When the aqueous cleavage of the Ge-S bond of Ge(OH)3-SGeH3 (a cluster model of sulfur-passivated germanium) by HF (3 further explicit waters, etchant at 1 mol/L, associative path) is calculated with ωB97M-V/SMD//B3LYP-D4 (remark: this method missed its lab check), the Gibbs energy of the reactant complex relative to the separated reactants (25 °C) is 28.8 kJ/mol, the Gibbs energy of the first transition state relative to the separated reactants (Ge-F forms, 25 °C) is 68.8 kJ/mol, the Gibbs energy of the intermediate relative to the separated reactants (adduct, 25 °C) is 11.5 kJ/mol, the Gibbs energy of the second transition state relative to the separated reactants (Ge-S breaks and 2 H transfers, 25 °C) is 79.9 kJ/mol and the Gibbs energy of the product complex relative to the separated reactants (25 °C) is 31.3 kJ/mol. When the hydrolytic scission of the Si–N linkage of Si(NHSiH₃)₂(OH)-NHSiH₃, a molecular model of silicon nitride, facilitated by F⁻ in aqueous medium (3 further explicit waters, etchant at 1 mol/L, associative path) is calculated with LC-ωPBE-D3(BJ)/SMD//B3LYP-D4 (remark: this method missed its lab check), the Gibbs energy of the reactant complex relative to the separated reactants (25 °C) is 16.4 kJ/mol, the Gibbs energy of the first transition state relative to the separated reactants (Si-O forms and H transfer, 25 °C) is 89.6 kJ/mol, the Gibbs energy of the first intermediate relative to the separated reactants (adduct, 25 °C) is 79.8 kJ/mol, the Gibbs energy of the second transition state relative to the separated reactants (2 H transfers, 25 °C) is 87.5 kJ/mol, the Gibbs energy of the second intermediate relative to the separated reactants (adduct, 25 °C) is 47.6 kJ/mol and the Gibbs energy of the third transition state relative to the separated reactants (Si-N breaks, 25 °C) is 50.1 kJ/mol. When F⁻-assisted hydrolysis of the Si–O bond in SiF₃-OSi(OH)₃ (SiO₂ cluster model) in aqueous solution (3 further explicit waters, etchant at 1 mol/L, associative path) is calculated with ωB97M-V/C-PCM//B3LYP-D4 (remark: this method missed its lab check), the Gibbs energy of the reactant complex relative to the separated reactants (25 °C) is -2.6 kJ/mol, the Gibbs energy of the first transition state relative to the separated reactants (Si-O forms and 2 H transfers, 25 °C) is 19.2 kJ/mol, the Gibbs energy of the intermediate relative to the separated reactants (adduct, 25 °C) is -31.0 kJ/mol and the Gibbs energy of the product complex relative to the separated reactants (25 °C) is -24.9 kJ/mol. When the breaking of the zinc–oxygen bond by aqueous OH⁻ in the Zn(OH)(H₂O)₂–OIn(OH)₂(H₂O) cluster model of indium, gallium, zinc or tin oxide (for example IGZO or ITO) (3 further explicit waters, etchant at 1 mol/L, hydrolysis) is calculated with r²SCAN-D4/SMD//B3LYP-D4 (remark: this method missed its lab check; includes the metal's uptake of water; the metal may hold too few waters; forms with a further bridge, which can be much lower, were left out), the Gibbs energy of the reactant complex relative to the separated reactants (25 °C) is -49.6 kJ/mol, the Gibbs energy of the transition state relative to the separated reactants (Zn-O breaks, 25 °C) is 1.0 kJ/mol and the Gibbs energy of the product complex relative to the separated reactants (25 °C) is -25.8 kJ/mol. We ran DLPNO-CCSD(T)/CBS//B3LYP-D4 plus ωB97M-V/SMD solvation on rupture of the silicon–carbon bond of the low-k organosilicate model compound Si(CH₃)₃-CH₃ by the OH⁻ anion in an aqueous medium (3 further explicit waters, etchant at 1 mol/L, direct path with no adduct) (remark: this method missed its lab check) and found that its Gibbs energy of the reactant complex relative to the separated reactants (25 °C) is 29.7 kJ/mol, its Gibbs energy of the transition state relative to the separated reactants (Si-O forms, Si-C breaks and 2 H transfers, 25 °C) is 176.3 kJ/mol and its Gibbs energy of the product complex relative to the separated reactants (25 °C) is -83.3 kJ/mol. We ran LC-ωPBE-D3(BJ)/SMD//B3LYP-D4 on the cleavage of the Hf–O bond by aqueous OH⁻ in the Hf(OH)₃-OHf(OH)₃ cluster model of HfO₂ (4 further explicit waters, etchant at 1 mol/L, hydrolysis) (remark: this method missed its lab check; includes the metal's uptake of water; the metal may hold too few waters; forms with a further bridge, which can be much lower, were left out) and found that its Gibbs energy of the reactant complex relative to the separated reactants (25 °C) is -110.6 kJ/mol, its Gibbs energy of the transition state relative to the separated reactants (Hf-O breaks, 25 °C) is -56.2 kJ/mol and its Gibbs energy of the product complex relative to the separated reactants (25 °C) is -92.7 kJ/mol. When the aqueous cleavage of the Si-O bond of Si(NH2)3-OSiH3 (a cluster model of silicon oxynitride) by OH⁻ (3 further explicit waters, etchant at 1 mol/L, associative path) is calculated with r²SCAN-D4/SMD//B3LYP-D4 (remark: this method missed its lab check), the Gibbs energy of the reactant complex relative to the separated reactants (25 °C) is 27.8 kJ/mol, the Gibbs energy of the first transition state relative to the separated reactants (Si-O forms and H transfer, 25 °C) is 60.2 kJ/mol, the Gibbs energy of the intermediate relative to the separated reactants (adduct, 25 °C) is 16.2 kJ/mol, the Gibbs energy of the second transition state relative to the separated reactants (Si-O breaks, 25 °C) is 40.6 kJ/mol and the Gibbs energy of the product complex relative to the separated reactants (25 °C) is -22.4 kJ/mol. We ran ωB97M-V/C-PCM//B3LYP-D4 on the reaction of HCl(aq) with the low-k SiOCH model cluster Si(CH₃)₃-OSiH₃ that cleaves the Si–O bond (3 further explicit waters, etchant at 1 mol/L, its parts already together, direct path with no adduct) (remark: this method missed its lab check) and found that its Gibbs energy of the reactant complex relative to the separated reactants (25 °C) is 28.7 kJ/mol, its Gibbs energy of the transition state relative to the separated reactants (Si-Cl forms, Si-O breaks and 2 H transfers, 25 °C) is 86.8 kJ/mol and its Gibbs energy of the product complex relative to the separated reactants (25 °C) is 49.9 kJ/mol. We ran LC-ωPBE-D3(BJ)/SMD//B3LYP-D4 on the aqueous-phase reaction of the F⁻ ion with the hydrogen-terminated Si10 cage that cleaves the Si(OH)F-Si bond at an edge site representing the (100) surface (3 further explicit waters, etchant at 1 mol/L, associative path) (remark: this method missed its lab check) and found that its Gibbs energy of the reactant complex relative to the separated reactants (25 °C) is 18.1 kJ/mol, its Gibbs energy of the first intermediate relative to the separated reactants (adduct, 25 °C) is 10.7 kJ/mol, its Gibbs energy of the second intermediate relative to the separated reactants (with the bond broken and a new group on the center, 25 °C) is 47.5 kJ/mol, its Gibbs energy of the third transition state relative to the separated reactants (H transfer, 25 °C) is 44.5 kJ/mol and its Gibbs energy of the product complex relative to the separated reactants (25 °C) is -73.8 kJ/mol. We ran ωB97M-V/C-PCM//B3LYP-D4 on the Si–O bond-breaking step in the wet etching of SiO₂ (modeled by the Si(OSiH₃)₃-OH cluster) by aqueous HO₂⁻ with retention of the etchant's O–O bond (3 further explicit waters, etchant at 1 mol/L, associative path) (remark: this method missed its lab check) and found that its Gibbs energy of the reactant complex relative to the separated reactants (25 °C) is -20.8 kJ/mol, its Gibbs energy of the first transition state relative to the separated reactants (Si-O forms, 25 °C) is 14.0 kJ/mol, its Gibbs energy of the intermediate relative to the separated reactants (adduct, 25 °C) is -7.3 kJ/mol, its Gibbs energy of the second transition state relative to the separated reactants (Si-O breaks and H transfer, 25 °C) is 51.3 kJ/mol and its Gibbs energy of the product complex relative to the separated reactants (25 °C) is -2.7 kJ/mol. We ran PBE0-D3(BJ)/SMD//B3LYP-D4 on water-induced Si–Cl scission in SiCl(OH)₂-Cl under aqueous conditions (3 further explicit waters, in pure water, associative path) (remark: this method missed its lab check) and found that its Gibbs energy of the reactant complex relative to the separated reactants (25 °C) is 0.6 kJ/mol, its Gibbs energy of the first transition state relative to the separated reactants (Si-O forms, 25 °C) is 40.1 kJ/mol, its Gibbs energy of the intermediate relative to the separated reactants (adduct, 25 °C) is 19.0 kJ/mol and its Gibbs energy of the product complex relative to the separated reactants (25 °C) is -32.7 kJ/mol. We ran ωB97M-V/C-PCM//B3LYP-D4 on the oxidation of the Si–Si bond in the silicon cluster model SiH(OH)₂-SiH₃ by HO₂⁻ in aqueous solution (3 further explicit waters, etchant at 1 mol/L, multistep oxidation) (remark: this method missed its lab check) and found that its Gibbs energy of the reactant complex relative to the separated reactants (25 °C) is -19.3 kJ/mol, its Gibbs energy of the first transition state relative to the separated reactants (Si-O forms, 25 °C) is 6.7 kJ/mol, its Gibbs energy of the intermediate relative to the separated reactants (adduct, 25 °C) is -12.1 kJ/mol, its Gibbs energy of the second transition state relative to the separated reactants (Si-O forms, Si-Si breaks, O-O breaks and H transfer, 25 °C) is 3.7 kJ/mol and its Gibbs energy of the product complex relative to the separated reactants (25 °C) is -564.6 kJ/mol.